α-quartz SiO₂ [P3₂21, trigonal], complex of an As-on-Si substitution and an As-on-Si substitution, charge +1, spin 1/2, about C1 symmetry, nucleus: O with 1 Si at 1.64 Å and 1 As at 1.71 Å, 1.71 Å from the atom with the most spin
functional: hybrid DFT (HSE06)
remark: this charge is never the stable one
net p spin on the atom (in its PAW sphere): 0.028 electrons

monoclinic HfO₂, Y-on-Hf substitution, charge +1, spin 1, about C1 symmetry, nucleus: O with 3 Hf at 2.05 to 2.16 Å, 2.67 Å from the atom with the most spin
functional: hybrid DFT (HSE06)
remark: a lower, rearranged state exists
net p spin on the atom (in its PAW sphere): 0.051 electrons